Computed values

| compound | space group | functional | result |
|---|---|---|---|
| monoclinic Pm(CN₂)Cl | P2₁/m | DFT (r2SCAN) | hole effective mass mh* at 11° from [100] 1.5 m0; hole mass along the b-axis 5.6 m0; effective mass of holes at 11° to the ab-plane normal 11 m0 |
| monoclinic rubidium actinium neptunium sulfide (Rb₃AcNp₂S₆) | C2/m | r²SCAN+rVV10 | hole eff. mass (a direction) 1.3 m0; hole mass along the b-axis 1.3 m0; hole effective mass perpendicular to the ab plane 15 m0 |
| K2SnTe3 | Cmce | r²SCAN+rVV10 | hole mass along the b-axis 1.0 m0; mh* (∥ c) 1.1 m0; hole eff. mass (a direction) 11 m0 |
| tetragonal ordered Rb₀.₅K₀.₅NaS | P4mm | r²SCAN+rVV10 | effective hole mass parallel to the ab plane 1.7 m0; mh* (∥ c) 11 m0 |
| CsSrCo2Br8 | P-1 | r²SCAN+U+rVV10 | hole effective mass at 6 degrees from the crystallographic c direction 4.2 m0; hole mass 15° off [1−10] 12 m0; hole mass 21° off [110] 20 m0 |
| monoclinic FeNF₂ | C2/m | r²SCAN+U+rVV10 | mh* (∥ c) 11 m0; hole mass along the b-axis 12 m0 |
| tetragonal PrOBr | P4/nmm | DFT (r2SCAN) | effective hole mass parallel to the ab plane 2.1 m0; mh* (∥ c) 1.4 m0 |
| rhombohedral calcium chromium fluoride (CaCrF₆) | R-3 | r²SCAN+U | effective hole mass parallel to the ab plane 12 m0; mh* (∥ c) 23 m0 |
| triclinic C₁₁H₉F₃N₄O₂ | P-1 | r²SCAN+rVV10 | hole mass 30° off [110] 8.9 m0; effective hole mass mh parallel to [1−10] 14 m0 |
| Zn3(BO3)2 | P-1 | DFT (r2SCAN) | hole mass 10° off [01−1] 2.3 m0; hole effective mass mh* at 22° from the (100) normal 3.1 m0; hole mass 15° off [111] 14 m0 |
| monoclinic magnesium manganese sulfide (MgMn₂S₄) | P2/m | DFT (r2SCAN) | hole mass 21° off [101] 0.85 m0; hole mass along the b-axis 1.1 m0; hole effective mass mh* at 22° from [100] 2.5 m0 |
| monoclinic potassium cerium cobalt oxide (K₂Ce₂CoO₆) | C2/m | r²SCAN+U | hole effective mass mh* at 5° from [100] 3.4 m0; effective mass of holes at 5° to the ab-plane normal 18 m0; hole mass along the b-axis 19 m0 |
| Cs2RbTlO3 | C2/m | r²SCAN+rVV10 | hole effective mass mh* at 2° from [100] 3.0 m0; effective mass of holes at 2° to the ab-plane normal 6.5 m0; hole mass along the b-axis 7.0 m0 |
| monoclinic C₈H₇Br₂NO | P2₁/c | r²SCAN+rVV10 | hole mass 17° off [101] 1.4 m0; hole mass 21° off [10−1] 3.2 m0; hole mass along the b-axis 6.2 m0 |
| monoclinic PTeSe₃ | P2₁/c | r²SCAN+rVV10 | effective mass of holes at 3° to the ab-plane normal 0.56 m0; hole mass along the b-axis 4.8 m0; hole effective mass mh* at 3° from [100] 7.0 m0 |
| triclinic lithium thorium tin chloride (Li₂ThSnCl₈) | P-1 | r²SCAN+rVV10 | hole effective mass at 4 degrees from the crystallographic c direction 0.98 m0; hole mass 21° off [1−10] 6.2 m0; hole mass 19° off [110] 26 m0 |
| tetragonal RaZnAsF | P4/nmm | DFT (r2SCAN) | effective hole mass parallel to the ab plane 0.32 m0 |
| Cs2RbMgF5 | Immm | DFT (r2SCAN) | mh* (∥ c) 4.3 m0; hole eff. mass (a direction) 8.9 m0; hole mass along the b-axis 14 m0 |
| orthorhombic rubidium silver magnesium selenide (RbAgMgSe₂) | Cmme | r²SCAN+rVV10 | hole eff. mass (a direction) 0.35 m0; mh* (∥ c) 1.2 m0; hole mass along the b-axis 2.5 m0 |
| orthorhombic CaYAgSe₂S | Cmcm | DFT (r2SCAN) | mh* (∥ c) 0.59 m0; hole eff. mass (a direction) 1.0 m0; hole mass along the b-axis 1.2 m0 |
| triclinic CuInI₃Br | P1 | r²SCAN+rVV10 | hole effective mass at 18 degrees from the crystallographic c direction 1.0 m0; hole mass 18° off the (010) normal 3.4 m0; hole mass 26° off [1−10] 4.4 m0 |
| rhombohedral potassium calcium tin bromide (K₂CaSnBr₆) | R3 | r²SCAN+rVV10 | effective hole mass parallel to the ab plane 2.4 m0; mh* (∥ c) 2.4 m0 |
| Rb3Pb2CoF9 | P-3m1 | r²SCAN+U | effective hole mass parallel to the ab plane 37 m0; mh* (∥ c) 16 m0 |
| monoclinic Ac(OH)₂Br | P2₁/m | DFT (r2SCAN) | hole effective mass mh* at 8° from [100] 1.7 m0; hole mass along the b-axis 1.7 m0; effective mass of holes at 8° to the ab-plane normal 2.7 m0 |
| triclinic Bi₂O(SO₄)₂ | P-1 | DFT (r2SCAN) | hole effective mass mh* at 8° from the (100) normal 12 m0; hole mass 10° off the (010) normal 20 m0; hole effective mass at 13 degrees from the crystallographic c direction 44 m0 |
| Ba7EuIr2O12 | R32 | DFT (r2SCAN) | effective hole mass parallel to the ab plane 16 m0; mh* (∥ c) 15 m0 |
| monoclinic TlHCl₄ | C2/c | r²SCAN+rVV10 | hole mass 14° off [101] 1.1 m0; hole mass 6° off [10−1] 12 m0; hole mass along the b-axis 15 m0 |
| monoclinic BaZnB₂O₅ | C2 | DFT (r2SCAN) | hole mass 3° off [10−1] 2.3 m0; hole mass along the b-axis 2.7 m0; hole mass 20° off [101] 23 m0 |
| tetragonal Cs₂WBr₄F₂ | I4/mmm | r²SCAN+U+rVV10 | effective hole mass parallel to the ab plane 1.6 m0 |
| triclinic C₈H₁₀ClNO₃ | P-1 | r²SCAN+rVV10 | hole effective mass mh* at 16° from [100] 18 m0; hole mass 17° off [1−1−1] 40 m0 |
| Pb3O4 | P42/mbc | DFT (r2SCAN) | effective hole mass parallel to the ab plane 1.9 m0; mh* (∥ c) 1.5 m0 |
| Na2Li2ZrSe4 | C2/m | DFT (r2SCAN) | hole mass along the b-axis 0.45 m0; hole mass 9° off [10−1] 0.69 m0; effective mass of holes at 29° to the ab-plane normal 1.9 m0 |